Computed values

According to r²SCAN+rVV10, Lu3O3ICl2 in #12 has a magnetic moment of 0.0 μB/atom.

According to PBE, Re2O5 in #15 has a magnetic moment of 0.0 μB/atom.